Computed values

Sn on Nb's site in amorphous Ni60Nb40, mean over sites; DFT (r2SCAN) (remark: not checked against measurements; a learned potential made the glass; only 1 site gave a value; sites were chosen for an easy hop of the host's atom); defect-pair binding energy with a neighbouring V_Nb (positive: attractive, negative: repulsive): -0.05 eV